DFT results

Calculations on Bi3FeAl2O9 in P4/mmm with DFT (PBE) yield a volumetric mass density of 8.807 g/cm^3, a ⟨dNN⟩ of 2.056 Å, an a of 3.800 Å, a cell parameter along the c axis of 11.50 Å and an average nearest-neighbor distance at the 12-coordinate Bi site of 2.695 Å.
Calculations on Ti3Nb2N5 in R-3m (+1.2% [11-20]/[0001] shear strain) with DFT-LDA yield a ⟨dNN⟩ of 2.098 Å, a shortest Nb–X distance (X in the first shell) of 2.166 Å and a maximum first-shell Nb–neighbour separation r_max of 2.188 Å.
Calculations on a freestanding sheet of SnGeSSe with DFT (PBEsol) yield an ionization potential of 4.62 eV.
With LAK, we obtain for HfZrGe2O8 in I-4 (+3% biaxial strain in the (100) plane) a hole effective mass (harmonic mean over directions) of 1.362 m_0.